Computed values

At the r2SCAN meta-GGA level, an O atom (bonded to 1 In and 2 Zn; to 1 In and 3 Zn without the defect; 2.36 Å from the defect) at an O vacancy (charge +2; the missing O was bonded to 1 Ga and 3 Zn; nearest metals Zn at 2.1 Å, Zn at 2.1 Å, Ga at 2.1 Å, Zn at 2.3 Å and Ga at 3.1 Å) in amorphous InGaZnO4 (remark: not checked against measurements; a learned potential made the glass; without the cell's charged background, about 0.2 eV higher per unit of positive charge; with the core hole its sign may differ) shows an initial-state O 1s binding energy relative to the average for oxygen in the defect-free film of -0.68 eV and an O 1s binding energy shift without final-state effects, relative to the same atom in the absence of the defect of -0.06 eV.